DFT results

## α-cristobalite SiO2(101) with 4.9 single silanols per nm², reaction O-AlMe(OiPr)* + NH2 → O-Al(OiPr)(CH2)* + NH3 (hydrogen abstraction by a radical; following O-H* + AlMe2(OiPr) → O-AlMe(OiPr)* + CH4; the grafted Al is bonded to one O and one OH of the surface), 1.63 nm² cell
transition-state theory on HSE06-D3(BJ)//r2SCAN+rVV10 results
remark: not checked against measurements; a higher saddle may lie on the way; a lower path may exist; depends by tenths of an eV on whether the radical is hydrogen-bonded; depends on whether the radical takes a hydrogen bond
log10(k/s⁻¹) from the adsorbed state at 100 °C: 2.8
log10(k/s⁻¹) from the adsorbed state at 200 °C: 5.2

## β-Si3N4 (0001) slab, Si-H coverage 6.0 nm⁻² and NH coverage 6.0 nm⁻², etch step (*N)2(*NH)SiH + HF(g) + NH3(g) → (*N)2SiHF···*NH2 + NH3(g) (HF adding across the Si-N back bond (to *NH), with NH3 as the proton's relay), cell area 1.50 nm²
transition-state theory on r2SCAN+rVV10 results
remark: this method missed its lab check on barriers; the products lie above the transition state
log10(k/s⁻¹) for barrier crossing from the adsorbed state at 25 °C: -6.7
log10(k/s⁻¹) for barrier crossing from the adsorbed state at 250 °C: 0.9
log10(k/s⁻¹) for barrier crossing from the adsorbed state at 600 °C: 4.9

## otherwise passivated Si(001)-(2×1):Cl surface, reaction F* + H* → HF(g) (recombinative desorption) at the two atoms of one dimer (Si-F and Ge-H), cell area 2.36 nm²
transition-state theory on rev-vdW-DF2//r2SCAN+rVV10 results
remark: r2SCAN+rVV10 missed its lab check on barriers; the products lie above the transition state
decimal log of the per-second rate constant for surmounting the reaction barrier at 400 °C: -3.1
decimal log of the per-second rate constant for surmounting the reaction barrier at 600 °C: 0.6
decimal log of the per-second rate constant for surmounting the reaction barrier at 800 °C: 3.0
decimal log of the per-second rate constant for surmounting the reaction barrier at 1000 °C: 4.6

## 2×1-reconstructed Ge(100) with each dimer atom terminated by one H, reaction Ge-H* + BCl3 → Ge-Cl* + BHCl2 (ligand's swap with surface hydrogen), 1.28 nm² supercell
transition-state theory on HSE06-D3(BJ)//r2SCAN+rVV10 results
remark: not checked against measurements
log10(k/s⁻¹) from the adsorbed state at 300 °C: 8.6
log10(k/s⁻¹) from the adsorbed state at 400 °C: 9.2